Computed values

Mn3Si (space group Fm-3m) | rSCAN | magnetization M 0.74 μB per atom
C2N2S2Se (space group Pnma), at 0.5 GPa | evGW0@PBEsol | computed min. direct gap 4.454 eV